formula, case, theory, remark, "Rice-Wang ΔW_sep per solute, solute retained on the cleaved Ru surface (< 0 embrittling) [eV]", change in work of separation per unit area (solute on the Ru fracture surface) [J m-2]
F (interstitial) at the commensurate heterointerface of B20-type CoSi(001) and Ru(0001), "1 solute per 0.96 nm², 5:15 surface unit cell match, twist angle 11.6°, Ru strain 2.5% and -1.4%", r²SCAN, "this method missed its lab check; an idealized interface, with no sites tried inside the Ru; r2SCAN probably overstates its magnetism; may not be fully relaxed; the host has moments that may be an artifact; the interface was relaxed in a higher electronic state; the conductor would break within itself first", -2.96, -0.49